Calculated properties

When SiC in F-43m (in uniaxial strain normal to (111), lateral lattice held) is calculated with r²SCAN, the interatomic distance of the most elongated Si-C neighbor pair at 15% strain in tension is 2.226 Å, the interatomic distance of the most elongated Si-C neighbor pair at 16.5% strain in tension is 2.279 Å and the interatomic distance of the most elongated Si-C neighbor pair at 18% strain in tension is 2.338 Å.